Calculated properties

TiNbO4 [I-4m2], keeping the NbWO4 lattice by DFT-PBE → theoretical VBM–CBM gap 0.00 eV
Sr2HfPbO6 [Fm-3m] by B3LYP → theoretical E_g (direct) 4.574 eV
InBP2 [P-4m2] by rSCAN → theoretical E_g (direct) 0.694 eV
MoFeGa [I4mm], +2.4% uniaxial strain parallel to [001] by DFT-PBEsol (remark: doubtful) → cell volume per atom 13.0 Å^3/atom
Ga2PSb [P-4m2], +3% biaxial strain in the (001) plane by DFT-r2SCAN → cell volume per atom 25.1 Å^3/atom
CsKFe4As4 [Cmmm] by rSCAN → magnetic moment per atom 0.58 Bohr magnetons per atom
MgMnTe2 [Cm], +2.25% uniaxial strain along [001] by DFT-PBEsol → highest spin moment of any atom 4.139 μ_B, strain energy per atom 1.886 meV atom⁻¹, axial stress under uniaxial loading (tensile positive) 0.883 GPa
ordered W0.5Mo0.5O3 [Cmm2], +1.5% uniaxial strain parallel to [010] by HSE06@PBE → theoretical E_g (direct) 2.939 eV